Computed values

## distorted form of the adsorbate-free c-TaN(100) surface, surface Ta atom (bonded to 5 N, and to Pt of the adsorbate; 0.5 Å below the adsorbate-free surface's top heavy atom) beside intact adsorbed Pt(MeCp)Me3, surface coverage 0.65 nm⁻²
r²SCAN+rVV10 results
remark: the thin slab distorts; the surface is metastable, as it has a lower form; partly dissociated, with a bond stretched by over 18%
shortest bond length Ta-N: 2.14 Å
longest bond length Ta-N: 2.31 Å
bond length Ta-Pt (to the adsorbate): 2.65 Å

## freestanding HfO2 membrane with (011) faces and 8 cation layers, derived from the polar oIII polymorph (Pca2_1), polar axis ∥ c, 1 (3 O → 2 N)/37 Å² per face
r²SCAN on r²SCAN+rVV10 geometries results
remark: not checked against measurements; includes the effect of the field from its faces' net charge; the bare film is only metastable
energy change from the bare film (per 3 O replaced by 2 N, taking up NH3 and giving off H2O, negative if favorable): 4.129 eV

## gaseous TeMe(OtBu), name: (tert-butoxo)(methyl)tellurium
binary-encounter-Bethe (BEB) theory on Hartree-Fock orbitals with an ωB97M-V threshold results
remark: not checked against measurements
electron-impact ionization rate coefficient (Maxwellian electrons, kT = 2 eV): 9.3e-16 m³/s
electron-impact ionization rate coefficient (Maxwellian electrons, kT = 3 eV): 5.5e-15 m³/s
electron-impact ionization rate coefficient (Maxwellian electrons, kT = 5 eV): 3e-14 m³/s
electron-impact ionization rate coefficient (Maxwellian electrons, kT = 10 eV): 1.4e-13 m³/s

## gaseous Zr(vinyl)Cl3, name: trichloro(vinyl)zirconium
binary-encounter-Bethe (BEB) theory on G0W0 levels//ωB97X-D3(BJ) results
remark: not checked against measurements
total electron-impact ionization cross section at 12 eV: 0.252 Å²
total electron-impact ionization cross section at 15 eV: 2.95 Å²
total electron-impact ionization cross section at 20 eV: 7.72 Å²
total electron-impact ionization cross section at 30 eV: 14.0 Å²
total electron-impact ionization cross section at 50 eV: 18.7 Å²
total electron-impact ionization cross section at 70 eV: 19.5 Å²